Computed values

When Os on the Cd site (Os_Cd) in CdTe (total spin moment of 2 μB in the 0 charge state and 3 μB in the -1 charge state) is calculated with HISS (remark: the spin is unsure; this method missed its lab check), the E(0/1-) - E_VBM is 1.45 eV and the E_CBM - E(0/1-) is 0.40 eV.
When an extra Rh atom in amorphous GeO2 (mean over cells' lowest sites) is calculated with DD-PBE0 on r2SCAN geometries (remark: not checked against measurements; a learned potential made the glass), the E(3+/2+) - E_VBM is 1.97 eV and the E(0/1-) - E_VBM is 6.36 eV.
When a defect pair of a N vacancy defect and Be on the Al site (v_N–Be_Al) in AlN (total spin moment of 0 μB in the 0 charge state and 1 μB in the -1 charge state) is calculated with DD-r2SCAN, the E(0/1-) - E_VBM is 5.61 eV and the E_CBM - E(0/1-) is 1.04 eV.
We ran DD-RSH-CAM on Pt on Ga's site in GaAl7N8 [Cm] (an ordered alloy) (remark: spin-orbit coupling matters here, and is left out; less sure for a partly filled d or f shell; a charge may not be stable) and found that its E(3+/2+) - E_VBM is 0.27 eV and its E_CBM - E(3+/2+) is 5.71 eV.
We ran rev-vdW-DF2 on Cl_ad on free-standing 1L 2H-MoS2 at ε_biax = −2% (remark: such values missed their lab check) and found that its E(1+/0) - E_VBM is 0.08 eV, its E_CBM - E(1+/0) is 1.73 eV, its ε(+1/0) vs. vacuum is -5.99 eV, its E(0/1-) - E_VBM is 0.96 eV, its E_CBM - E(0/1-) is 0.85 eV and its ε(0/-1) vs. vacuum is -5.11 eV.
We ran DD-r2SCAN on C on O's site next to Ga on Hf's site in HfZrO4 [Pc] (an ordered alloy, in its lowest form at each charge) (remark: its two charges lie on unlike sites or axes; not checked against measurements) and found that its E(3+/1+) - E_VBM is 3.34 eV, its dε(+3/+1)/dP, referenced to the VBM is -13 meV/GPa and its pressure coefficient of EC − ε(+3/+1) is 26 meV/GPa.
We ran r2SCAN+rVV10 + SOC on Au_ad on free-standing 1L 2H-WSe2 at ε_biax = −2% (remark: such values missed their lab check) and found that its E(1+/0) - E_VBM is -0.27 eV, its E_CBM - E(1+/0) is 1.69 eV, its ε(+1/0) vs. vacuum is -5.30 eV, its E(0/1-) - E_VBM is 1.09 eV, its E_CBM - E(0/1-) is 0.33 eV and its ε(0/-1) vs. vacuum is -3.93 eV.
When the Au adatom defect in free-standing monolayer BiOCl is calculated with rev-vdW-DF2 (remark: the same atoms are lower as another defect; its spin or shape changed in this method; such values missed their lab check), the E(1+/1-) - E_VBM is 2.52 eV, the E_CBM - E(1+/1-) is 0.24 eV and the ε(+1/-1) vs. vacuum is -5.14 eV.